Crystal & Symmetry & Theory & Computed smallest direct gap [eV] \\
\hline
Pb2(VO)3(SeO3)5 & No. 62 & B3LYP & 4.09 \\